We ran r2SCAN on HSE06 geometries on Ag on Si's site next to interstitial H in diamond cubic Si (space group Fd-3m) (charge +1, spin 1/2, about C1 symmetry, nucleus: Si with 3 Si at 2.31 to 2.38 Å and 1 Ag at 2.40 Å, 4.16 Å from the atom with the most spin) and found that its Voronoi spin population of the atom is 0.088 electrons.